Calculated properties

rev-vdW-DF2//r²SCAN+rVV10 run on TiN(111) capped with a complete F layer in place of the next N layer, reaction F* + MoO2Cl2 → MoO2FCl2* (bound by one of its O in the place of that F), 0.93 nm² of surface per supercell (remark: r2SCAN+rVV10 missed its lab check on barriers; a higher saddle may lie on the way; the saddle may be that of another motion) finished: apparent barrier (transition state vs. separated reactants) = -0.06 eV
r²SCAN+rVV10 run on amorphous SiO2 with 4.1×10¹⁴ OH/cm², reaction O-[C6H15Si]* + HfCl4 → O-HfCl3* + [C6H15Si]Cl at a full inhibitor layer of (tert-butyl)(dimethylamino)dimethylsilane (bound by SiMe2(tBu)(NMe2) + H* → SiC6H15* + C2H7N; 2.1 per nm²), less one molecule per cell,, 1.45 nm² of surface per supercell (remark: not checked against measurements; one patch of a glass that a learned potential made; the slab has a lower form) finished: apparent barrier (transition state vs. separated reactants) = 1.10 eV, activation energy Ea referenced to the adsorbed state = 2.26 eV, energy of the adsorbed products relative to the separated reactants = -0.28 eV, reaction energy to the fully separated products, referenced to the separated reactants = 0.25 eV
ωB97M-V//r²SCAN+rVV10 run on amorphous HfO2 with 6.7×10¹⁴ OH/cm², reaction O-H* + Hf(MeCp)2Me(OMe) → O-Hf(MeCp)2(OMe)* + CH4 (Hf(MeCp)2Me(OMe) = methoxo(methyl)bis(methylcyclopentadienyl)hafnium) at a full inhibitor layer of ethanol (bound by EtOH + OH* → C2H5O* + H2O; 5.9 per nm²), less one molecule per cell,, 1.19 nm² of surface per supercell (remark: not checked against measurements; a spectator ligand has slipped on or left its metal; one patch of a glass that a learned potential made) finished: apparent barrier (transition state vs. separated reactants) = 1.54 eV, activation energy Ea referenced to the adsorbed state = 2.64 eV, change in transition-state energy due to the inhibitor (inhibited − uninhibited, most favorable site on each) = 2.03 eV, energy of the adsorbed products relative to the separated reactants = -0.40 eV, reaction energy to the fully separated products, referenced to the separated reactants = -0.40 eV
rev-vdW-DF2//r²SCAN+rVV10 run on bare Ru(0001), reaction Si(OH)(OtBu)3 → C12H27O4Si* + H* (by O-H scission; Si(OH)(OtBu)3 = tris(tert-butoxy)(hydroxy)silane) at a full inhibitor layer of aniline (bound by aniline → C6H6N* + ½ H2; 1.9 per nm²), 1.57 nm² cell (remark: not checked against measurements) finished: apparent barrier (transition state vs. separated reactants) = -0.45 eV, activation energy Ea referenced to the adsorbed state = 0.92 eV, change in transition-state energy due to the inhibitor (inhibited − uninhibited, most favorable site on each) = 0.42 eV, energy of the adsorbed products relative to the separated reactants = -1.23 eV
optB88-vdW//r²SCAN+rVV10 run on bare W(110), reaction Ru(acac)3 → Ru(acac)2* + acac* (Ru(acac)3 = tris(acetylacetonato)ruthenium), 1.48 nm² cell (remark: r2SCAN+rVV10 missed its lab check on barriers; a higher saddle may lie on the way; a lower path may exist; a structure isn't fully relaxed) finished: apparent barrier (transition state vs. separated reactants) = -5.39 eV
r²SCAN+rVV10 run on bare Cu(100), reaction Hf(NMe2)4 → Hf(NMe2)3* + NMe2* (Hf(NMe2)4 = tetrakis(dimethylamido)hafnium) at a full inhibitor layer of butanethiol (bound by BuSH → C4H9S* + ½ H2; 5.9 per nm²), less one molecule per cell,, 1.01 nm² cell (remark: not checked against measurements; a surface atom is drawn up, over an unknown barrier; from a constrained structure, not a true saddle; its electronic state is in doubt; the reference layer relaxed to a lower form) finished: apparent barrier (transition state vs. separated reactants) = 3.77 eV, activation energy Ea referenced to the adsorbed state = 4.45 eV